First-principles data

crystal, space group, method, remark, result
Cd4BeS5, I-4, DFT-HSE06, -, hole Fermi surface complexity factor (HSE06) 1.8; smallest eigenvalue of the HSE06 hole effective mass tensor 1.02 m_0; HSE06 hole effective mass along the heaviest direction 1.11 m_0; smallest HSE06 direct gap between the top two valence bands near the band edge 0.01 eV; assured valence-band Fermi surface complexity factor Nv*K* from HSE06 1.8; assured DOS mass md* for holes from HSE06 1.57 m_0
LuPrSe₃, #62, DFT-HSE06, without spin-orbit coupling, hole Fermi surface complexity factor (HSE06) 1.5; smallest eigenvalue of the HSE06 hole effective mass tensor 0.26 m_0; HSE06 hole effective mass along the heaviest direction 1.62 m_0; smallest HSE06 direct gap between the top two valence bands near the band edge 0.08 eV; assured valence-band Fermi surface complexity factor Nv*K* from HSE06 1.5; assured DOS mass md* for holes from HSE06 0.74 m_0
Ag₂HgSeSiTe₃, #8, DFT-HSE06, -, hole Fermi surface complexity factor (HSE06) 1.3; smallest eigenvalue of the HSE06 hole effective mass tensor 0.15 m_0; HSE06 hole effective mass along the heaviest direction 1.07 m_0; smallest HSE06 direct gap between the top two valence bands near the band edge 0.20 eV; assured valence-band Fermi surface complexity factor Nv*K* from HSE06 1.3; assured DOS mass md* for holes from HSE06 0.35 m_0
Ba₂SnTe₅, #62, DFT-HSE06, -, hole Fermi surface complexity factor (HSE06) 3.1; smallest eigenvalue of the HSE06 hole effective mass tensor 0.36 m_0; smallest HSE06 direct gap between the top two valence bands near the band edge 0.00 eV; assured valence-band Fermi surface complexity factor Nv*K* from HSE06 3.1; assured DOS mass md* for holes from HSE06 1.17 m_0
InP, -, DFT-HSE06, -, hole Fermi surface complexity factor (HSE06) 2.1; smallest eigenvalue of the HSE06 hole effective mass tensor 0.55 m_0; HSE06 hole effective mass along the heaviest direction 0.55 m_0; smallest HSE06 direct gap between the top two valence bands near the band edge 0.00 eV; assured valence-band Fermi surface complexity factor Nv*K* from HSE06 2.1; assured DOS mass md* for holes from HSE06 0.89 m_0
PrCd3P3, P63/mmc, DFT-HSE06, without spin-orbit coupling, hole Fermi surface complexity factor (HSE06) 2.2; smallest eigenvalue of the HSE06 hole effective mass tensor 0.34 m_0; HSE06 hole effective mass along the heaviest direction 0.92 m_0; smallest HSE06 direct gap between the top two valence bands near the band edge 0.00 eV; assured valence-band Fermi surface complexity factor Nv*K* from HSE06 2.2; assured DOS mass md* for holes from HSE06 0.73 m_0
CuPrSe₃Sr, #62, DFT-HSE06, without spin-orbit coupling, hole Fermi surface complexity factor (HSE06) 2.1; smallest eigenvalue of the HSE06 hole effective mass tensor 0.94 m_0; HSE06 hole effective mass along the heaviest direction 1.79 m_0; smallest HSE06 direct gap between the top two valence bands near the band edge 0.00 eV; assured valence-band Fermi surface complexity factor Nv*K* from HSE06 2.1; assured DOS mass md* for holes from HSE06 1.90 m_0
Cu₂In₂S₃Te, #5, DFT-HSE06, -, hole Fermi surface complexity factor (HSE06) 0.9; smallest eigenvalue of the HSE06 hole effective mass tensor 0.54 m_0; HSE06 hole effective mass along the heaviest direction 1.51 m_0; smallest HSE06 direct gap between the top two valence bands near the band edge 0.05 eV; assured valence-band Fermi surface complexity factor Nv*K* from HSE06 0.9; assured DOS mass md* for holes from HSE06 0.77 m_0